First-principles data

formula; symmetry; system; method; result
Tl₃SbS₃; No. 160; -; r2SCAN+rVV10; ΔEf -0.43 eV/atom
La₂Au₂Cd; No. 127; -; DFT (r2SCAN); average volume per atom 26.7 Å³ per atom
LiMnGa₂O₅; No. 12; double counting: following, kelvin: 600; PBEsol+DMFT at 600 K; "smaller of the magnetic-ion shares of the valence and conduction band edge states in DMFT, taken as 0 when no gap exists or a wide band sets it 60 %; mean long-time local moment on manganese in dynamical mean-field theory 3.9 μB"
LiSb(BO₃)₂; No. 148; -; DFT (r2SCAN); "D_calc 4.27 g/cm³; energy relative to the most stable decomposition products 1 meV atom⁻¹; atomization energy per atom 5.57 eV/atom"
LiCu₃BrCl₃; No. 160; -; hybrid DFT (HSE06); calculated direct gap Eg^dir 3.01 eV
ScBe₅; No. 191; -; DFT (r2SCAN); ΔEf -0.21 eV/atom
CsNaBr₂; No. 123; -; r2SCAN+rVV10; average volume per atom 37.7 Å³ per atom
NaLiSiO₃; No. 9; -; DFT (r2SCAN); "D_calc 2.64 g/cm³; energy relative to the most stable decomposition products 4 meV atom⁻¹; atomization energy per atom 5.28 eV/atom"